Within HSE06 hybrid DFT, In2S8Zn5 [#119] is found to have a calculated band gap Eg of 2.63 eV. When In2S8Zn5 (hexagonal) is measured, the band gap is 2.84 eV.
Within HISS, VWZr2 [#166] is found to have a calculated band gap Eg of 0.00 eV.
Within optB88-vdW, rock-salt tungsten carbide is found to have a density of electronic states g(E) within roughly 0.2 eV on either side of the Fermi level of 0.555 states/eV per atom.
LiRbS [#187] was studied in WC, where its calculated band gap Eg equals 2.36 eV.
AgCdSn [I4mm] was studied in r2SCAN meta-GGA, where its cell volume per atom equals 21.9 Å³/atom.
F2O3Te2 [#2] (+2% biaxial strain in the (001) plane) was studied in r2SCAN+D3(BJ), where its ΔE vs. the undeformed cell equals 2.407 meV atom⁻¹ and its mean biaxial stress (tension positive) equals 1.265 GPa.
Pb5S4Se [#160] was studied in MACE-MPA-0 (machine-learned potential), where its ΔHf equals -0.43 eV per atom.
LaZrSbO6 [P312] was studied in HSE06 hybrid DFT, where its calculated minimum direct energy gap equals 5.065 eV.
Within HSE06 hybrid DFT, Cd2Sb4SiSn [#82] is found to have a calculated minimum direct energy gap of 0.523 eV and a mh* (harmonic average over directions) of 0.085 m₀.
Ba2LaO6Ta [#148] (-1.2% biaxial strain in the (10-10) plane) was studied in GGA-PBEsol, where its ΔE vs. the undeformed cell equals 1.762 meV atom⁻¹ and its mean biaxial stress (tension positive) equals -1.826 GPa.
GaOSc3 [#221] was studied in MACE-MPA-0 (machine-learned potential), where its bulk modulus B0 equals 105 GPa.
Within PET-OMat-S (machine-learned potential), HfMoN3Nb [#149] (remark: without LO-TO splitting) is found to have a top zone-centre optical mode of 545 cm^-1.
CoMgO2 [#123] was studied in MACE-MPA-0 (machine-learned potential) (remark: not the ground state; without LO-TO splitting), where its top zone-centre optical mode equals 363 cm^-1.
Within optB88-vdW, Ag3AuSeTe [#146] (remark: doubtful: it includes the strain energy of another functional's geometry) is found to have an Ag3AuSe2–Ag3AuTe2 mixing energy (R32 endmembers as reference) of -1.734 meV atom⁻¹.
Within GGA-PBEsol, Ca2As3PN8 [P1] is found to have a direction-averaged optical dielectric constant of 5.007 and a static refractive index n(0) averaged over directions of 2.238.
BaGeSi2Zn [#119] was studied in vdW-DF3-opt1, where its calculated band gap Eg equals 0.00 eV.